Crystal & Space group & System & Functional & Result \\
\hline
Co14AgRh & Cm & - & MACE-MPA-0 (machine-learned potential) & formation energy 0.1 eV atom⁻¹ \\
Ti2Ni intermetallic & Fd-3m, no. 227 & - & SCAN & N(E) within ~0.4 eV of E_F 1.239 states/eV per atom \\
Sn5Se7 & C2/m & Bi substituting for Sn (site 3 of 3), 20% Bi & r2SCAN meta-GGA & N(E) within ~0.4 eV of E_F 0.294 states/eV per atom \\
CaAgAl6 intermetallic & P4/mmm, no. 123 & V_{Ca}^0, 32 atoms/cell & r2SCAN meta-GGA & average outward movement of the atoms coordinating the defect site -0.026 Å; displacement d_max of the most displaced host atom 0.068 Å \\